Computed values

Rh2CrAl (P4/mmm) | r2SCAN | volume 13.6 Å³ per atom